Simulation summary

When a neutral Li interstitial in Al2Ga2PSb3 [Amm2] (32-atom cell, from the pure elements) is calculated with GGA-PBEsol, the formation enthalpy is -0.2 eV.